Computed values

HSE06 on r2SCAN geometries gives an O atom (bonded to 4 In; 3.87 Å from the defect) at an O vacancy (charge +2; the missing O was bonded to 1 In and 2 Ga; nearest metals Ga at 2.1 Å, Ga at 2.2 Å, In at 2.8 Å, In at 3.4 Å and In at 3.5 Å) in amorphous indium gallium zinc oxide with an atomic ratio of In:Ga:Zn = 3:1:1 (remark: such values missed their lab check; a learned potential made the glass) a nuclear quadrupole coupling constant C_Q of ¹⁷O of 2.03 MHz.
RPBE at r2SCAN's lattice predicts that substitutional titanium on the silicon site next to substitutional sulfur on the carbon site in 4H-CSi (4H structure, charge state +1, defect slightly distorted from C_3v to Cs) has an interatomic distance d_S–Si from the defect S, averaged over 3 adjacent Si atoms of 2.180 angstrom.
r2SCAN+rVV10 gives the ligand transfer O* + TiF4 → O-TiF3* + F*, which hands F to a top Mg atom (originally bonded to 5 O) on bare MgO(100) (1.41 nm² cell) (remark: not checked against measurements) a pre-reaction adsorption energy, negative for a bound state of -2.50 eV and a ΔE_rxn (separated reactants → product) of -0.10 eV.
HSE06 on r2SCAN geometries gives an O atom (bonded to 1 In and 3 Zn; 3.69 Å from the defect) at an O vacancy (charge +2; the missing O was bonded to 2 In, 1 Ga and 1 Zn; nearest metals In at 2.3 Å, In at 2.5 Å, Ga at 2.5 Å, Zn at 2.5 Å and In at 3.3 Å) in amorphous indium gallium zinc oxide with an atomic ratio of In:Ga:Zn = 1:2:1 (remark: such values missed their lab check; a learned potential made the glass) a nuclear quadrupole coupling constant C_Q of ¹⁷O of -2.29 MHz.
r2SCAN predicts that C_O with added H near the a-Al₂O₃/a-InGa₃Zn₂O₈ interface (in the amorphous InGa₃Zn₂O₈, 5.9 Å away from interface 1) (remark: one site in one model; a metastable level in HSE06; the glass itself may hold the carrier; the same calculation in HSE06 missed its lab check) has a thermodynamic transition level ε(+2/+1) relative to the valence band maximum of amorphous InGa₃Zn₂O₈ of 1.50 eV.
PBEsol gives interstitial chromium diffusion in sinoite (N₂OSi₂) (path: the lowest for long-range travel along one line, charge +2) (remark: a rival form or path lies close; the supercell may bias an open shell's anisotropy; not checked against measurements) a lowest principal component of the activation elastic dipole tensor, transition state minus the orientation average of the ground state (positive if the crystal expands) of -2.7 eV, a second-largest eigenvalue of the migration dipole tensor P_sad − ⟨Pgs⟩, ground state averaged over its orientations, positive sign for dilation of 0.9 eV and a largest principal value of the saddle-point elastic dipole tensor relative to the orientationally averaged ground-state dipole tensor (positive for lattice expansion) of 1.4 eV.
DD-PBE0 on HSE06 geometries predicts that Pt on Si's site next to Se on Si's site in diamond cubic Si (space group Fd-3m) (charge 0, spin 1, about C3v symmetry, nucleus: Si with 1 Pt at 2.32 Å and 3 Si at 2.34 to 2.36 Å, 2.32 Å from the atom with the most spin, mean of 3 alike) (remark: the ground state is unsure; sensitive to the k-mesh) has a Voronoi spin population of the atom of 0.194 electrons.
rev-vdW-DF2 predicts that CH₃CHI adsorbed on the (0001) surface of ruthenium precovered with 1.3 hfac per nm² (1.59 nm² cell, hfac: hexafluoroacetylacetonate) (remark: this method missed its lab check on clean surfaces; the clean surface's cell may differ in width) has an E_ads − E_ads(clean surface), positive if weaker of -2.00 eV.
r2SCAN+rVV10 gives W(CO)₆ on O-precovered W(110) (half monolayer, threefold hollows, 2×1 periodicity) (adsorbed without dissociation, 0.88/nm²) (remark: at best metastable, as a reacted form is lower in r2SCAN+rVV10) a shortest bond from adsorbate O to surface W of 2.08 angstrom, a shortest bond from adsorbate C to surface W of 2.16 angstrom, a largest Δd(C-O) on adsorption of 0.264 angstrom and a largest Δd(W-C) on adsorption of 0.210 angstrom.
r2SCAN predicts that the 12 non-hydroxyl O atoms (those within 4 Å of the defect) at interstitial H (charge -1; as a hydroxyl; nearest metals Ga at 2.4 Å, Zn at 2.6 Å, In at 2.8 Å, Ga at 3.0 Å and Ga at 3.1 Å) in amorphous indium gallium zinc oxide with an atomic ratio of In:Ga:Zn = 2:3:1 (remark: not checked against measurements; a learned potential made the glass; metals trap two of the electrons, and in HSE06 such forms are almost never as stable as charge +1; includes a lasting rearrangement of the glass; without the cell's charged background, about 0.2 eV higher per unit of positive charge) has an average defect-induced change in the initial-state O 1s binding energy of the same atoms of -0.11 eV.
DD-PBE0 on HSE06 geometries predicts that Al on Hf's site next to Lu on Hf's site in monoclinic HfO2 (space group P21/c) (charge -1, spin 1/2, about C1 symmetry, nucleus: Lu with 7 O at 2.13 to 2.57 Å, part of the defect, 2.57 Å from the atom with the most spin) (remark: this charge is never the stable one; the isotropic part lacks core polarization) has an isotropic ¹⁷⁵Lu hyperfine coupling a of 37.2 MHz and an anisotropic ¹⁷⁵Lu hyperfine constant b (A∥ = a + 2b) of 9.76 MHz.
HSE06-D3(BJ)//r2SCAN+rVV10 gives the etch step (*O)2SiCl2 + Cl2(g) → (*O)SiCl3 + *OCl (Cl2 breaking the Si-O back bond; once the site has reacted with 1 HCl) on OH-terminated amorphous SiO₂ (4.1 OH nm⁻²) (cleavage of the 1.61 Å bond of the Si initially coordinated by O at 1.60 and 1.61 Å and Cl at 2.03 and 2.04 Å, cell area 1.45 nm²) (remark: not checked against measurements; one patch of a glass that a learned potential made; one site of one small amorphous model; the surface is metastable, as it has a lower form) a pre-reaction adsorption energy (negative = favorable) of -0.47 eV and a ΔE (separated reactants → product) of 0.99 eV.
ωB97M-V/SMD//B3LYP-D4 with no outer waters predicts that [Ce(HSO₄)(H₂O)₈]3+ (solvent: water) (tricapped trigonal prismatic, singlet, ligand bound by 1 sulfuryl O, protonated at sulfuryl O; ligand, in any protonation state: sulfate) has a WBI(Ce–O), ligand sulfuryl group of 0.66, a smallest WBI between Ce and a coordinated water molecule of 0.34 and a largest Wiberg index between cerium and any aqua ligand of 0.49.
r2SCAN predicts that Sr-doped polar orthorhombic (Pca2_1) Hf₀.₅Zr₀.₅O₂ with Sr on 3.12% of cation sites, compensating vacancies on 1.56% and uncompensated vacancies on 1.56% of the O sites (zero external stress, single Zr₁₆Hf₁₅SrO₆₂ SQS cell, concerted ferroelectric switching by O migration across the cation layers via Pbcm) (remark: the same calculation in r2SCAN+rVV10 missed its lab check; real films switch at far lower fields) has an intrinsic coercive field from the maximum slope of the switching path, forward of 17.1 MV/cm and an Ec (intrinsic, max. path slope, backward) of 17.3 MV/cm.
HSE06 predicts that interstitial chlorine diffusion in GaSb-I (path: the lowest for long-range travel, charge -1) (remark: a rival form or path lies close; not checked against measurements) has a lowest principal component of the activation elastic dipole tensor, transition state minus the orientation average of the ground state (positive if the crystal expands) of -9.7 eV, a second-largest eigenvalue of the migration dipole tensor P_sad − ⟨Pgs⟩, ground state averaged over its orientations, positive sign for dilation of 5.0 eV and a largest principal value of the saddle-point elastic dipole tensor relative to the orientationally averaged ground-state dipole tensor (positive for lattice expansion) of 5.0 eV.
r2SCAN predicts that an In atom (neighbours O at 2.11, 2.15, 2.21, 2.26 and 2.26 Å; H at 1.85 Å; nearest metal Ga at 3.01 Å; 1.85 Å from the defect) at an O vacancy holding one H (charge -1; as H on metal; the missing O was bonded to 2 In and 1 Ga; nearest metals In at 1.9 Å, In at 2.0 Å, Ga at 2.8 Å, In at 3.4 Å and In at 3.4 Å) in amorphous In-Ga oxide (In:Ga = 2:1) (remark: such values missed their lab check, which had only other elements; a learned potential made the glass; it may ionize in a larger cell; metals trap two of the electrons, and in HSE06 such forms are almost never as stable as charge +1; includes a lasting rearrangement of the glass) has a C_Q(¹¹⁵In) of 227 MHz and an electric field gradient asymmetry parameter of 0.44.
binary-encounter-Bethe (BEB) theory on G0W0 levels//ωB97X-D3(BJ) gives gaseous SiFClBr2 (name: dibromochlorofluorosilane) (remark: not checked against measurements) a total EI cross section (12 eV) of 0.158 Å², a total EI cross section (15 eV) of 1.96 Å², a total EI cross section (20 eV) of 5.41 Å², a total EI cross section (30 eV) of 10.1 Å², a total EI cross section (50 eV) of 13.9 Å² and a total EI cross section (70 eV) of 14.5 Å².
LAK on r2SCAN geometries gives an O atom (neighbours Zn at 1.95 Å (which has 4 O), Zn at 2.05 Å (5 O), In at 2.14 Å (4 O), In at 2.27 Å (6 O); 1.93 Å from the defect) at an O vacancy (charge +2; the missing O was bonded to 1 In and 3 Zn; nearest metals Zn at 2.3 Å, In at 2.3 Å, Zn at 2.6 Å, Zn at 2.7 Å and Zn at 2.7 Å) in a-InZnO (In:Zn = 1:3) (remark: such values missed their lab check; a learned potential made the glass) a nuclear quadrupole coupling constant C_Q of ¹⁷O of -2.75 MHz and an electric field gradient asymmetry parameter of 0.30.
PBEsol + non-self-consistent spin-orbit coupling on rescaled r2SCAN geometries gives a freestanding NW (wire axis ∥ [100], D = 0.79 nm) of RhSi (space group Pnma, orthorhombic) (20 atoms per unit cell, composition Rh₁₀Si₁₀, T = 300 K, transport along the wire axis) (remark: not checked against measurements; partly reconstructed from the ideal cut) a ballistic-limit conductance (chemical potential shift Δμ = -0.2 eV) of 1.65 G₀, a ballistic-limit conductance (chemical potential shift Δμ = -0.1 eV) of 1.55 G₀, a ballistic-limit conductance (chemical potential shift Δμ = +0.1 eV) of 1.63 G₀ and a ballistic-limit conductance (chemical potential shift Δμ = +0.2 eV) of 2.00 G₀.
harmonic transition-state theory on RPBE//rev-vdW-DF2 gives the reaction Mo((CH3)3CN)2(N(CH3)2)2* → Mo(CH3C(CH2)(CH3)N)((CH3)3CN)(N(CH3)2)2* + H* on Mo(321) precovered with 1.8 (CH3)3CN per nm² (1.67 nm² cell) (remark: it may split as it lands; may be too fast, as any rise to the separated fragments isn't counted; the reactant is unbound in this method, so this means little) a 200 °C forward rate constant, log10(k/s⁻¹) of -7.4, a 300 °C forward rate constant, log10(k/s⁻¹) of -4.1 and a 400 °C forward rate constant, log10(k/s⁻¹) of -1.7.
r2SCAN+rVV10//rev-vdW-DF2 gives the reaction Al(CH3CH(CH2)CH3)3* → Al(CH3CH(CH2)CH3)2* + CH3CH(CH2)CH3* on Al-terminated RuAl(100) precovered with 1.2 dmbd per nm² (1.61 nm² cell, dmbd: 2,3-dimethylbutadiene) (remark: the same calculation in rev-vdW-DF2 missed its lab check on clean surfaces' barriers; the clean surface was searched harder than the layer; it binds differently on the clean surface) a TS energy shift, covered minus clean surface, gas-referenced of 0.81 eV.
r2SCAN gives an excess Na atom in non-crystalline Y₂O₃ (charge state +1, averaged over cells) (remark: a learned potential made the glass) a host strain energy at the saddle point of the hop of 1.08 eV.
RPBE//r2SCAN+rVV10 predicts that the reaction Cl(g) + H* → HCl(g) (abstraction by a radical) at a surface Si atom on H-covered Si(111) (1.15 nm² cell) (remark: not checked against measurements; other bonds change too) has a reaction energy from separated reactants to separated products of -1.15 eV, an energy change on going from infinitely separated reactants to surface-bound products, before any desorb of -1.17 eV and a desorption energy of the gas-phase product of 0.02 eV.
r2SCAN+rVV10 gives Zn-Si co-doped h-BN-like GaN (16.7% Zn, 16.7% Si of cation sites), constrained to be planar (epitaxially strained to the (0001) plane of the wurtzite phase at 0% biaxial strain, single Ga₃₂Zn₈Si₈N₄₈ SQS) a mean Bader charge on Ga atoms of 1.69 e, a mean Bader charge on Zn atoms of 1.13 e, a mean Bader charge on Si atoms of 3.13 e and a mean Bader charge on N atoms of -1.84 e.
r2SCAN predicts that an O vacancy near the interface of SiO2 on the polar faces of GaN (6.1 Å into the amorphous SiO2 from interface 1, the Ga face, (0001), of GaN against SiO2, total charge 0, reaction: Si-Si + a free H atom → Si• + H-Si, or a bridge of H) (remark: one path at one site in one model; the start was held apart, and is no minimum; a doubtful saddle; no saddle lies above both ends; not checked against measurements) has a barrier for the forward reaction of 0.00 eV.
HISS predicts that substitutional iridium on the aluminum site in wurtzite AlN (total magnetic moment 2 μB for q = -2 and 1 μB for q = -3, metastable configuration at q = -3) (remark: the carrier changes its orbital on the way; such barriers missed their lab check, and real ones can be far lower) has a Marcus barrier for electron capture in charge state -2 of 0.00 eV.
optB88-vdW//rev-vdW-DF2 predicts that Si₂H₆ adsorbed on the F-precovered Si-terminated C54-TiSi₂(111) surface (15.4 F/nm²) (periodic surface cell of 1.36 square nanometres) (remark: the same calculation in rev-vdW-DF2 missed its lab check on clean surfaces; the surface itself rearranges; the layer rearranges into a lower form than its reference; it may split as it lands; an adsorbed state may be short-lived; the layer has a lower arrangement that the search missed; may include a further rebuilding of the surface; it binds differently on the clean surface) has an E_ads − E_ads(clean surface), positive if weaker of 0.07 eV.
r2SCAN on r2SCAN+rVV10 geometries gives a C atom (in C2H5O; bonded to 3 H and C) of the adsorbed product of the step OH* + EtOH → OEt* + H2O on rutile SnO₂(110) bearing terminal and bridging OH at 4.7 and 4.7 nm⁻² respectively (at a coverage of 0.78/nm²) (remark: the product may have lower forms) a ground-state Bader charge of C of 0.01 e, a q_Bader(C) with the core hole (hole charge included) of -1.11 e and a screening electrons gained by the adsorbate with the core hole (Bader count, which overstates charge transfer) of 0.12.
RPBE gives a single Cu adatom on Ni(111) under 1.5% of biaxial tension (remark: not checked against measurements) a hopping barrier along the easiest diffusion direction of 0.069 eV.
LC-ωPBE-D3(BJ)/SMD//B3LYP-D4 predicts that the aqueous reaction Zr(OSiH₃)₂(OH)-OSiH₃ + HCl (Zr–O cleavage, Zr silicate cluster model) (1 M pre-complexed etchant, +3 explicit H2O, new metal-ligand bond forms first) (remark: this method missed its lab check; includes the metal's uptake of water; the metal may hold too few waters; forms with a further bridge, which can be much lower, were left out) has a G_rel of the product complex (25 °C, reference: infinitely separated reactants) of -41.9 kJ/mol.
r2SCAN+rVV10 gives the silver interstitial in cubic TeZn a Bader charge of the Ag atom in charge state +1 of 0.22 e.
RPBE//r2SCAN+rVV10 predicts that the reaction Et* → CH2=CH2* + H* (ligand's decomposition on a metal; following C2H6 → Et* + H) on bare Rh(111) (0.99 nm² cell) (remark: its electronic state is in doubt; r2SCAN+rVV10's magnetism here may be an artefact) has an activation energy Ea of 0.52 eV and an activation energy of the reverse reaction of 0.60 eV.